With TASK on r2SCAN geometries, we obtain for the F-43m phase of SiGe with V-for-Si substitution at 6.25% of the Si positions (doping level 1.5×10²¹ cm⁻³) (ordered alloy, periodic dopants in charge state q = 0, undoped lattice parameters from r2SCAN, w/o SOC) (remark: not checked against measurements) a mean energy of the minority-spin V d level in the conduction band above the valence band edge of 3.27 eV, a bottom of the V d level in the conduction band in the minority-spin channel, referenced to the valence band maximum of 2.39 eV, a minority-spin V d CB-resonance top, E − E$_{VBM}$ of 4.15 eV, an occupancy of the minority-spin V d resonance in the conduction band of 0.0 % and a localisation on V of the minority-spin V d level resonant in the conduction band of 38 %.